DFT results

| Formula | Space group | System | experiment | Theory | Remark | Work function φ [eV] |
|---|---|---|---|---|---|---|
| (10-11) alpha-Zr surface | - | 4.9-Å-thick slab | Zr (P63/mmc): work function 3.93 eV (mean of literature values) | DFT-PBE | doubtful: the cells may differ in a second way, such as a distortion that only some of them made, so their differences needn't come from the stated change | 3.82 |
| (110) rutile-type IrO2 surface | - | 9.6-Å-thick slab | - | DFT-r2SCAN | - | 6.00 |
| (100) tetragonal SrRu2As2 surface | I4/mmm | 4.2-Å-thick slab | - | DFT-PBE | - | 4.09 |
| (001) orthorhombic ZrGe2 surface | Cmcm | 7.5-Å-thick slab | - | DFT-PBE | - | 3.94 |
| (111) cubic AcH2 surface | Fm-3m | 16.9-Å-thick slab | - | LDA+SOC | - | 2.64 |
| (110) tetragonal TiNbRu2 surface | P4/mmm | 4.3-Å-thick slab | - | DFT-r2SCAN | - | 4.33 |
| Sn3SeTe2 | C2/m | (010) surface, 19.7 Å film | - | TPSS | - | 4.14 |
| orthorhombic NiGe | Pnma | (100) surface, 5.3 Å film | - | DFT-PBEsol | - | 4.53 |
| ZrGe | Pnma | (010) surface, 7.9 Å film | - | DFT (LDA) | - | 3.79 |
| SnPb2Si3Ge6 | P31m | (10-10) surface, 18.7 Å film | - | DFT-PBEsol | - | 4.01 |
| TiNb3Ru6Al2 | P-3m1 | (10-10) surface, 3.8 Å film | - | DFT-r2SCAN | - | 4.21 |
| (100) tetragonal BaFe2S4 surface | I4/m | 7.3-Å-thick slab | - | DFT (LDA) | doubtful | 4.70 |